MACE-MPA-0 (machine-learned potential) gives ordered In0.5GaAl0.5O3 in R3 an elastic constant C44 of 73.66 GPa, a Poisson's ratio (Hill average) of 0.300, a longitudinal speed of sound in a polycrystal of 7.002 km/s, a transverse speed of sound in a polycrystal of 3.745 km/s and an elastic Debye temperature of 571.5 K. PET-OMAD-S (machine-learned potential) predicts that ordered Hf0.5Ti0.5N in P-6m2 has an elastic constant C44 of 120.5 GPa, a Poisson's ratio (Hill average) of 0.245, a longitudinal speed of sound in a polycrystal of 6.577 km/s, a transverse speed of sound in a polycrystal of 3.821 km/s and an elastic Debye temperature of 579.3 K. MACE-MPA-0 (machine-learned potential) gives Fe3Co2Al in P4/mmm an elastic constant C44 of 132.0 GPa, a Poisson's ratio (Hill average) of 0.299, a longitudinal speed of sound in a polycrystal of 6.064 km/s, a transverse speed of sound in a polycrystal of 3.248 km/s and an elastic Debye temperature of 473.2 K. PET-OMat-S+D3(BJ) (machine-learned potential) gives ordered AlTe0.25Se0.375S0.375 in P3m1 an elastic constant C44 of 7.53 GPa and a highest zone-centre vibration of the computed cell of 456.1 cm⁻¹. PET-OMat-S (machine-learned potential) predicts that Ni4InSb in P-6m2 has an elastic constant C44 of 20.08 GPa. SevenNet-0 (machine-learned potential) predicts that ordered Mg0.5Zn0.5Sn0.5Ge0.5O3 in R3 has an elastic constant C44 of 36.23 GPa, a highest zone-centre vibration of the computed cell of 616.9 cm⁻¹, an energy of mixing from MgZnSn2O6 and MgZnGe2O6 in the R3 structure of 8.134 meV/atom, a Poisson's ratio (Hill average) of 0.331, a longitudinal speed of sound in a polycrystal of 6.138 km/s and a transverse speed of sound in a polycrystal of 3.088 km/s. MACE-MPA-0 (machine-learned potential) predicts that HfHgO3 in R32 has an elastic constant C44 of 16.78 GPa, a highest zone-centre vibration of the computed cell of 729.6 cm⁻¹, a Poisson's ratio (Hill average) of 0.253, a longitudinal speed of sound in a polycrystal of 2.998 km/s, a transverse speed of sound in a polycrystal of 1.724 km/s and an elastic Debye temperature of 228.8 K. Stillinger-Weber (force field) gives CdHgSeTe in P3m1 an elastic constant C44 of 18.58 GPa, a Poisson's ratio (Hill average) of 0.310, a longitudinal speed of sound in a polycrystal of 3.244 km/s, a transverse speed of sound in a polycrystal of 1.701 km/s and an elastic Debye temperature of 181.0 K. PET-OMat-S (machine-learned potential) predicts that Co3Ni4Cu3 in P3m1 has an elastic constant C44 of 57.97 GPa and a Poisson's ratio (Hill average) of 0.312. MACE-MPA-0 (machine-learned potential) gives Co6PdPtSi8 in R3 an elastic constant C44 of 79.35 GPa, a highest zone-centre vibration of the computed cell of 409.1 cm⁻¹ and an energy of mixing from Co3PtSi4 and Co3PdSi4 in the R3 structure of -0.524 meV/atom. PBE+D3 predicts that InGaSeTe in R3m (remark: doubtful) has an elastic constant C44 of 9.93 GPa and a Poisson's ratio (Hill average) of 0.252. PET-OMat-S (machine-learned potential) gives ordered Sn0.25Ge0.375Si0.375 in R3m an elastic constant C44 of 33.02 GPa. PET-OMat-S (machine-learned potential) gives HfTiAg in I4mm an elastic constant C44 of 63.17 GPa, a Poisson's ratio (Hill average) of 0.317, a longitudinal speed of sound in a polycrystal of 4.110 km/s, a transverse speed of sound in a polycrystal of 2.129 km/s and an elastic Debye temperature of 265.5 K. DFT-PBE gives rhombohedral aluminium fluoride an elastic constant C44 of 60.50 GPa, a highest zone-centre vibration of the computed cell of 683.0 cm⁻¹, a Poisson's ratio (Hill average) of -0.013, a longitudinal speed of sound in a polycrystal of 6.179 km/s, a transverse speed of sound in a polycrystal of 4.398 km/s and an elastic Debye temperature of 623.3 K. DFT-PBEsol predicts that ordered W0.5Mo0.5N in P3m1 has an elastic constant C44 of 49.91 GPa. DFT-PBEsol gives TiCuAl4 in I4/mmm an elastic constant C44 of 57.54 GPa. DFT-PBEsol predicts that In3P2Sb in P3m1 (remark: doubtful) has an elastic constant C44 of 22.66 GPa, a Poisson's ratio (Hill average) of 0.326, a Vickers hardness (empirical estimate) of 3.340 GPa, a longitudinal speed of sound in a polycrystal of 4.071 km/s, a transverse speed of sound in a polycrystal of 2.066 km/s and an elastic Debye temperature of 226.5 K. DFT-PBE predicts that In3Ga2P2As3 in R3m has an elastic constant C44 of 27.62 GPa. SevenNet-0 (machine-learned potential) predicts that CsMgBr3 in R-3m has an elastic constant C44 of 5.55 GPa, a highest zone-centre vibration of the computed cell of 253.7 cm⁻¹, a Poisson's ratio (Hill average) of 0.301, a longitudinal speed of sound in a polycrystal of 2.576 km/s, a transverse speed of sound in a polycrystal of 1.374 km/s and an elastic Debye temperature of 141.2 K. PET-MAD-S 1.6 (machine-learned potential) gives SrLaBi in I4/mmm an elastic constant C44 of 24.14 GPa, a Poisson's ratio (Hill average) of 0.240, a longitudinal speed of sound in a polycrystal of 3.081 km/s, a transverse speed of sound in a polycrystal of 1.803 km/s and an elastic Debye temperature of 179.8 K. PET-OMAD-S (machine-learned potential) gives ordered AlP0.75Sb0.125As0.125 in R3m an elastic constant C44 of 32.24 GPa and a highest zone-centre vibration of the computed cell of 456.8 cm⁻¹. PET-MAD-S 1.6 (machine-learned potential) predicts that In3Al2As2Sb3 in R3m has an elastic constant C44 of 22.31 GPa, a Poisson's ratio (Hill average) of 0.289, a Vickers hardness (empirical estimate) of 3.736 GPa, a longitudinal speed of sound in a polycrystal of 4.058 km/s, a transverse speed of sound in a polycrystal of 2.209 km/s and an elastic Debye temperature of 236.3 K. EAM (force field) predicts that Ni3Al5 in P4/mmm (remark: doubtful: it relaxed to a cell whose proportions differ from the given one's by over 8%) has an elastic constant C44 of 49.88 GPa and a Poisson's ratio (Hill average) of 0.321. SevenNet-l3i5 (machine-learned potential) gives MnCo4Ni3 in P-4m2 an elastic constant C44 of 148.3 GPa and a Poisson's ratio (Hill average) of 0.267. EAM (force field) gives CoPd2Ni2 in I4mm an elastic constant C44 of 82.71 GPa. PET-OMat-S (machine-learned potential) gives Ag3Au2Bi in R32 an elastic constant C44 of 21.74 GPa, a highest zone-centre vibration of the computed cell of 137.8 cm⁻¹ and an energy of mixing from Au5Bi and Ag5Bi in the R32 structure of -22.39 meV/atom. SevenNet-0 (machine-learned potential) predicts that Zr2NbMn8Al in P3m1 has an elastic constant C44 of 25.52 GPa, a highest zone-centre vibration of the computed cell of 300.7 cm⁻¹, an energy of mixing from Zr3Mn8Al and Nb3Mn8Al in the P3m1 structure of 11.61 meV/atom, a Poisson's ratio (Hill average) of 0.419, a longitudinal speed of sound in a polycrystal of 5.257 km/s and a transverse speed of sound in a polycrystal of 1.961 km/s. EAM (force field) gives CoNiCu in I4mm an elastic constant C44 of 104.3 GPa. PET-MAD-S 1.6 (machine-learned potential) gives TiSiC2 in P3m1 an elastic constant C44 of 95.48 GPa, a Poisson's ratio (Hill average) of 0.278, a longitudinal speed of sound in a polycrystal of 9.471 km/s, a transverse speed of sound in a polycrystal of 5.249 km/s and an elastic Debye temperature of 766.6 K. MACE-MPA-0 (machine-learned potential) predicts that YLuAl2O6 in R3 has an elastic constant C44 of 74.05 GPa, a highest zone-centre vibration of the computed cell of 679.6 cm⁻¹, a Poisson's ratio (Hill average) of 0.303, a longitudinal speed of sound in a polycrystal of 6.894 km/s, a transverse speed of sound in a polycrystal of 3.663 km/s and an elastic Debye temperature of 541.7 K. PET-OMAD-S (machine-learned potential) predicts that ordered Be5Hf0.5Zr0.5 in P6/mmm has an elastic constant C44 of 147.4 GPa, a highest zone-centre vibration of the computed cell of 721.5 cm⁻¹, an energy of mixing from Be5Zr and Be5Hf in the P6/mmm structure of 0.028 meV/atom, a Poisson's ratio (Hill average) of 0.156, a longitudinal speed of sound in a polycrystal of 7.113 km/s and a transverse speed of sound in a polycrystal of 4.542 km/s. PET-OMat-S (machine-learned potential) gives Co2Cu2Al in I4/mmm an elastic constant C44 of 127.1 GPa, a Poisson's ratio (Hill average) of 0.345, a longitudinal speed of sound in a polycrystal of 5.439 km/s, a transverse speed of sound in a polycrystal of 2.643 km/s and an elastic Debye temperature of 391.1 K.